Computed values

| crystal | symmetry | system | functional | remark | result |
|---|---|---|---|---|---|
| (0001) CdI2-type TiCl₂ surface | #164 | outermost layer Cl, subsurface Ti | r2SCAN+U+rVV10 | - | tensile surface stress averaged over directions 0.0 N/m |
| Cu₀.₁₂₅Ag₀.₈₇₅AlSe₂ | #122 | substitutionally disordered alloy | r2SCAN | - | energy of formation -0.7 eV per atom |
| (011) OsBr₄ surface | #61 | outermost layer Br (out of OsBr₃), subsurface Br (out of OsBr₃), OsBr₂ (out of OsBr₃), Br, OsBr₂ (out of OsBr₃) and Br | r2SCAN+rVV10 | - | outer atoms move out from slab middle (Br) 0.03 Å |
| MgO | #225 | complex formed by a substitutional Ga impurity at the Mg site and an O vacancy (Ga_{Mg}–V_{O}) | HSE06 | shallow levels aren't counted | highest stable charge 3 e; lowest stable charge -1 e |
| SrNiIn₄ | #63 | neutral Sr vacancy (V_{Sr}), Sr-rich | r2SCAN | - | unrelaxed formation energy 2.90 eV; change of net moment 0.0 μB |
| SrCa8As6 | R-3 | Mn on Ca's site, site 18f at 0.0 0.34 0.78 | r2SCAN+rVV10 with HSE06 band edges | further charges may be stable | transition level above valence band (0/-1) 2.00 eV; transition level below conduction band (0/-1) 0.04 eV |
| (110) Ge₂ON₂ surface | #36 | outermost layer GeN, subsurface O | r2SCAN | - | surface energy 1.5 J/m² |
| MgCd₃S₄ | #215 | Mg vacancy (V_{Mg}) | r2SCAN+rVV10 with HSE06 band edges | further charges may be stable | unpaired electrons (charge +4) 0.00; unpaired electrons (charge +2) 0.00; unpaired electrons (charge -1) 1; unpaired electrons (charge -2) 0.00 |
| SrV₂F₁₂ | #115 | - | r2SCAN+rVV10 | - | exfoliation energy 9.4 meV/Å²; exfoliation energy 17 meV/atom; layer ionisation energy 10.28 eV; layer electron affinity 6.93 eV |
| Ag2CuPS4 | I-4 | (001) surface, ending in Cu (out of AgCu) over 2 S, from the bulk band edges | r2SCAN | - | electron affinity 3.8 eV |
| NaNdTiO₄ | #129 | substitutional Pm impurity at the Na site (Pm_{Na}), in the growth that favours it most | r2SCAN with HSE06 band edges | further charges may be stable; The perfect crystal gains by a distortion that a defect or a carrier set off in another calculation, so it is probably unstable at 0 K, and these numbers are for the undistorted form | formation energy with Fermi level at valence band top (charge +2) -7.30 eV |
| Gd5In3O | I4/mcm | (001) surface, ending in 2 Gd over InO | r2SCAN | - | work function 3.0 eV |